Simulation summary

We ran ωB97X-D3(BJ) on gaseous W(CO)4(NCMe)⁻ (doublet, anion of: (acetonitrile)tetracarbonyltungsten) and found that its largest C–W–N bond angle is 153 degrees.